Calculated properties

Calculations on the reaction O-SiH(NMe2)2* + MeOH → O-SiH(NMe2)(OMe)* + HNMe2 (co-reactant's ligand exchange; following O-H* + SiH(NMe2)3 → O-SiH(NMe2)2* + HNMe2; the grafted Si is bonded to one O of the surface) on α-cristobalite SiO2(101) with 4.9 single silanols per nm² (1.63 nm² cell) with HSE06-D3(BJ)//r²SCAN+rVV10 with a CCSD(T) cluster correction (remark: not checked against measurements) yield an E_ads before reaction (negative = bound) of -0.78 eV, a reaction energy from separated reactants to separated products of -0.43 eV, a pre-desorption reaction energy E_rxn (vs. separated reactants) of -0.84 eV and an energy cost of releasing the product molecule from the surface into the gas phase of 0.41 eV.
Calculations on the ligand transfer F* + SiH4 → H* + SiH3F, which hands H to a top Zn atom (originally bonded to 4 F and 1 O) on (10-10) surface of fluorinated wurtzite-type ZnO, 11.9 F atoms/nm² (1.34 nm² surface cell) with r²SCAN+rVV10 (remark: not checked against measurements; the surface is metastable, as it has a lower form) yield a reactant adsorption energy before reaction (negative means binding) of -0.36 eV, a reaction energy from the separated reactants to the separated products of 0.22 eV, an energy of the adsorbed product state with respect to the separated reactants of -0.53 eV, a reaction energy of the product desorption step of 0.75 eV and a ΔE (separated reactants → separated products, most stable surface structure found) of -0.06 eV.
Calculations on the ligand transfer F* + AlCl(CH3)2 → CH3* + AlFCl(CH3), which hands CH3 to a top Si atom (originally bonded to 3 N and 1 F) on β-Si3N4(0001) at a coverage of 6.0 F nm⁻² plus 6.0 NH nm⁻² (1.50 nm² surface cell) with HSE06-D3(BJ)//r²SCAN+rVV10 (remark: not checked against measurements) yield a reactant adsorption energy before reaction (negative means binding) of -0.97 eV, a reaction energy from the separated reactants to the separated products of -0.29 eV, an energy of the adsorbed product state with respect to the separated reactants of -0.86 eV and a reaction energy of the product desorption step of 0.57 eV.
With rev-vdW-DF2//r²SCAN+rVV10, we obtain for the etch step (*Si)(*SiH)2SiI + HI(g) → (*SiH)2SiI2 + *SiH (HI breaking the Si-Si back bond) on (110) surface of silicon with every outermost atom terminated by a single hydrogen atom (1.25 nm² surface cell) (remark: not checked against measurements) an E_ads of the reactant (negative if bound) of -0.22 eV and a reaction energy from separated reactants to product of -0.33 eV.
With rev-vdW-DF2//r²SCAN+rVV10, we obtain for the reaction O-H* + InMe2(dmp) → O-InMe(dmp)* + CH4 (first ligand exchange; dmp = 3-dimethylaminopropyl) on hydroxylated α-Al2O3(0001), with 15.3 bridging OH per nm² (1.37 nm² cell) (remark: not checked against measurements; a bond of the adsorbed molecule has already changed) an E_ads before reaction (negative = bound) of -0.93 eV.
With RPBE//r²SCAN+rVV10, we obtain for the etch step (*Ge)SiCl3 + HF(g) → *GeH + SiCl3F(g) (HF breaking the last Si-Ge back bond) on (111) surface of germanium with every outermost atom terminated by a single hydrogen atom (1.25 nm² surface cell) (remark: not checked against measurements) an E_ads of the reactant (negative if bound) of 0.00 eV, a reaction energy from separated reactants to separated products of -1.25 eV, an energy change on forming the adsorbed products from the separated reactants of -1.11 eV and an energy required to desorb the volatile reaction product of -0.14 eV.
Calculations on the ligand transfer F* + CCl4 → Cl* + CFCl3, which hands Cl to a top Zn atom (originally bonded to 5 F) on (110) ZnF2 (1.65 nm² surface cell) with HSE06-D3(BJ)//r²SCAN+rVV10 (remark: not checked against measurements) yield a reactant adsorption energy before reaction (negative means binding) of -0.67 eV, a reaction energy from the separated reactants to the separated products of -0.48 eV, an energy of the adsorbed product state with respect to the separated reactants of -1.10 eV and a reaction energy of the product desorption step of 0.62 eV.
With r²SCAN+rVV10, we obtain for the etch step *NH + HF(g) → F (on 1 Al) + *NH-H (HF splitting its H-F bond) on AlN(10-10) with OH singly bound to each top Al and H singly bound to each top N (0.93 nm² surface cell) (remark: not checked against measurements; the surface is metastable, as it has a lower form) a reactant adsorption energy before reaction (negative means binding) of -0.79 eV and a reaction energy from the separated reactants to the product of 0.82 eV.
With r²SCAN+rVV10, we obtain for the etch step *Y + *OH + HBr(g) → *Y-Br + H2O(g) (HBr turning OH into H2O; once the site has reacted with 1 HBr) on clean bixbyite Y2O3(111) surface (1.94 nm² surface cell) (remark: not checked against measurements) an E_ads of the reactant (negative if bound) of -0.34 eV, a reaction energy from separated reactants to separated products of -0.38 eV, an energy change on forming the adsorbed products from the separated reactants of -1.03 eV and an energy required to desorb the volatile reaction product of 0.65 eV.
With RPBE//r²SCAN+rVV10, we obtain for the ligand transfer F* + SiCl3(CH3) → Cl* + SiFCl2(CH3), which hands Cl to a top Hf atom (originally bonded to 5 F and 1 O) on a-HfO2 with an areal fluorine density of 6.7×10¹⁴ cm⁻² (1.19 nm² surface cell) (remark: not checked against measurements; one patch of a glass that a learned potential made; the surface is metastable, as it has a lower form) a reactant adsorption energy before reaction (negative means binding) of 0.32 eV, a reaction energy from the separated reactants to the separated products of -0.15 eV, an energy of the adsorbed product state with respect to the separated reactants of 0.40 eV and a reaction energy of the product desorption step of -0.55 eV.
With HSE06-D3(BJ)//r²SCAN+rVV10 with a CCSD(T) cluster correction, we obtain for the etch step (*Si)GeF3 + HF(g) → *SiH + GeF4(g) (HF breaking the last Ge-Si back bond; once the site has reacted with 2 HF) on Si0.5Ge0.5(100)(2×1) with two H per dimer (one on each atom) (at the Ge atom initially coordinated to three F at 1.73, 1.75 and 1.75 Å and one Si at 2.39 Å, breaking the 2.39 Å bond, 1.22 nm² supercell) (remark: not checked against measurements; one random arrangement of the alloy) an E_ads of the reactant (negative if bound) of -0.34 eV.
With HSE06-D3(BJ)//r²SCAN+rVV10, we obtain for the ligand transfer F* + ZrCl4 → Cl* + ZrFCl3, which hands Cl to a top La atom (originally bonded to 9 F) on (0001) LaF3 (1.33 nm² surface cell) (remark: not checked against measurements) a reactant adsorption energy before reaction (negative means binding) of -2.17 eV, a reaction energy from the separated reactants to the separated products of -0.43 eV, an energy of the adsorbed product state with respect to the separated reactants of -2.24 eV and a reaction energy of the product desorption step of 1.81 eV.
With HSE06-D3(BJ)//r²SCAN+rVV10 with a ωB97M-V cluster correction, we obtain for the etch step (*C)3Si• + SF6(g) → (*C)3SiF + SF5(g) (the dangling bond taking F from SF6) on H/4H-SiC(0001) at a coverage of one H on every surface Si site (0.98 nm² surface cell) (remark: not checked against measurements; on the hexagonally stacked one of this polytype's two terraces) an E_ads of the reactant (negative if bound) of -0.14 eV, a reaction energy from separated reactants to separated products of -2.36 eV, an energy change on forming the adsorbed products from the separated reactants of -2.63 eV and an energy required to desorb the volatile reaction product of 0.27 eV.
With rev-vdW-DF2//r²SCAN+rVV10, we obtain for the ligand transfer Cl* + H(Me2amd) → Me2amd* + HCl (Me2amd = N,N'-dimethylacetamidinate), which hands Me2amd to a top Co atom (originally bonded to 5 Cl) on (10-14) CoCl2 (1.49 nm² surface cell) (remark: not checked against measurements) a reactant adsorption energy before reaction (negative means binding) of -1.44 eV, an energy of the adsorbed product state with respect to the separated reactants of 0.15 eV and a ΔE (separated reactants → separated products, most stable surface structure found) of 0.12 eV.
Calculations on the reaction N-Ga(NMe2)2* + NH3 → N-Ga(NH2)(NMe2)* + HNMe2 (co-reactant's ligand exchange; following N-H* + Ga(NMe2)3 → N-Ga(NMe2)2* + HNMe2; the grafted Ga is bonded to one NH and one NH2 of the surface) on (10-10)-oriented GaN functionalized with a single NH2 at every surface Ga site and a single H at every surface N site (0.99 nm² supercell) with r²SCAN+rVV10 (remark: not checked against measurements) yield an E_ads before reaction (negative = bound) of -0.69 eV, a reaction energy from separated reactants to separated products of 0.82 eV, a ΔE_rxn (separated reactants → separated products, best site found) of -0.03 eV, a pre-desorption reaction energy E_rxn (vs. separated reactants) of -0.22 eV and an energy cost of releasing the product molecule from the surface into the gas phase of 1.04 eV.
With r²SCAN+rVV10, we obtain for the etch step *In + *OH + HF(g) → *In-F + H2O(g) (HF turning OH into H2O; once the site has reacted with 1 HF) on bare bixbyite In2O3(111) (1.78 nm² cell) (remark: not checked against measurements) an E_ads of the reactant (negative if bound) of -1.21 eV, a reaction energy from separated reactants to separated products of -0.17 eV, an energy change on forming the adsorbed products from the separated reactants of -0.59 eV and an energy required to desorb the volatile reaction product of 0.42 eV.